First-principles data

Calculations on a 2D form of monoclinic Ge$_{3}$Si$_{3}$P$_{4}$As$_{2}$ in Cm, No. 8 (1 monolayer) with HSE06@PBE (remark: doubtful) yield an electron affinity of 3.6 eV.

With DFT-PBE, we obtain for the (010) surface plane of orthorhombic AlGa$_{2}$As$_{3}$ in Imm2, No. 44 (18.3 Å thick film) an electron affinity of 4.1 eV.

With DFT-r2SCAN, we obtain for a neutral vacant sulfur site (VS) (site 3 of 3) in a sheet of Pt$_{2}$SnS$_{3}$Se$_{3}$ (27-atom supercell) (remark: doubtful) an electron affinity of 4.5 eV.

Calculations on the (010) surface plane of orthorhombic Nb$_{2}$O$_{5}$ in Pmmn, No. 59 (19.3 Å thick film) with DFT-r2SCAN yield an electron affinity of 4.4 eV. Measurements on Nb2O5 (phase not stated) find an electron affinity of 4.25 eV.

Calculations on a sheet of PbHgTe2 in R3m (2 layers) with optB86b-vdW (remark: doubtful) yield an electron affinity of 4.9 eV.

Calculations on a 2D form of rhombohedral GaS in R$\bar{3}$m, No. 166 (number of layers: 3) with r2SCAN+rVV10 yield an electron affinity of 3.7 eV.

With DFT-PBE, we obtain for the (110) surface plane of 3C-SiC in F$\bar{4}$3m, No. 216 (H-terminated 7.7 Å slab) an electron affinity of 3.0 eV.

Calculations on the (010) surface plane of monoclinic Ag$_{3}$Na$_{2}$Cl$_{5}$ in C2/m, No. 12 (5.9 Å thick film) with PBE+D3 yield an electron affinity of 3.0 eV.

With WC, we obtain for a (110)-cut slab of LiSi$_{2}$N$_{3}$ (about 9 Å thick, orientation given in the ordered crystal's axes, with silver in place of the outermost lithium) an electron affinity of 2.8 eV.

With DFT-r2SCAN, we obtain for the (11$\bar{2}$0) surface plane of rhombohedral ordered Ge$_{0.25}$Si$_{0.75}$ in R3m, No. 160 (H-terminated 9.7 Å slab) an electron affinity of 3.5 eV.

With DFT-PBEsol, we obtain for the (10$\bar{1}$0) surface plane of trigonal Mg$_{3}$SSe$_{2}$ in P$\bar{3}$m1, No. 164 (6.6 Å thick film) an electron affinity of 3.5 eV.

With PBE+D3, we obtain for a sheet of BiTeCl in P63mc (2 layers) (remark: doubtful) an electron affinity of 4.1 eV.

Calculations on the (11$\bar{2}$0) surface plane of wurtzite GaAs (4.0 Å thick film) with vdW-DF-C09 yield an electron affinity of 3.6 eV. Measurements on GaAs (F-43m) find an electron affinity of 4.07 eV (300 K).

Calculations on the (11-20) surface of CdHg2SeTe2 in P3m1 (4.6 Å film) with r2SCAN+rVV10 yield an electron affinity of 3.7 eV.

Calculations on the (10$\bar{1}$0) surface plane of wurtzite AlN in P6$_{3}$mc, No. 186 (8.1 Å thick film) with HSE06@PBE yield an electron affinity of 2.7 eV. In experiments on AlN (wurtzite, P63mc), the electron affinity is 1.9 eV (298 K).

With DFT-PBE, we obtain for the (010) surface plane of orthorhombic Si$_{2}$N$_{2}$O in Cmc2$_{1}$, No. 36 (8.3 Å thick film) an electron affinity of 3.3 eV.

With DFT-PBE, we obtain for a 2D form of alpha-Bi$_{2}$Se$_{3}$ (1 monolayer) an electron affinity of 5.0 eV.

With HSEsol, we obtain for the (11$\bar{2}$0) surface plane of trigonal ordered Cd$_{0.5}$Hg$_{0.5}$S$_{0.5}$Se$_{0.5}$ in P3m1, No. 156 (8.6 Å thick film) an electron affinity of 4.4 eV.

With DFT-r2SCAN, we obtain for the (100) surface plane of tetragonal ordered Na$_{0.5}$Li$_{0.5}$GaTe$_{2}$ in I$\bar{4}$, No. 82 (6.8 Å thick film) an electron affinity of 3.7 eV.

Calculations on the (010) surface of Pb2O3 in Cmcm (22.2 Å film) with DFT-PBEsol yield an electron affinity of 4.2 eV.

With DFT-r2SCAN, we obtain for the (11$\bar{2}$0) surface plane of rhombohedral CdPbSeTe in R3m, No. 160 (4.3 Å thick film) an electron affinity of 3.3 eV.

With HSEsol, we obtain for the (11-20) surface of Hg2Zn3S5 in R3m (7.8 Å film) an electron affinity of 4.1 eV.

Calculations on the (11$\bar{2}$0) surface plane of trigonal CSi$_{7}$ in P3m1, No. 156 (3.6 Å thick film) with DFT-PBEsol yield an electron affinity of 4.4 eV.

Calculations on a 2D form of rhombohedral ScSbSe$_{2}$Te in R3m, No. 160 (number of layers: 2) with optB88-vdW (remark: doubtful) yield an electron affinity of 6.1 eV.